gas-phase reaction Y(thd)3 → Y(thd)2 + thd, thd: 2,2,6,6-tetramethyl-3,5-heptanedionato / PBE0-D3(BJ) / shortest Y–O bond distance to the departing ligand in the reactant 2.231 Å / longest Y-O bond length to the leaving ligand in the reactant 2.239 Å / total Mayer-Wiberg bond order to the leaving ligand 0.87 / Q_Bader(L), L = leaving ligand, reactant geometry -0.78 e / bond snapping energy (electronic, unrelaxed fragments) 629 kJ/mol
gas-phase reaction Y(mmp)3 → Y(mmp)2 + mmp, mmp: 1-methoxy-2-methyl-2-propoxo / PBE0-D3(BJ) / shortest Y–O bond distance to the departing ligand in the reactant 2.109 Å / longest Y-O bond length to the leaving ligand in the reactant 2.506 Å / total Mayer-Wiberg bond order to the leaving ligand 0.92 / Q_Bader(L), L = leaving ligand, reactant geometry -0.75 e / bond snapping energy (electronic, unrelaxed fragments) 557 kJ/mol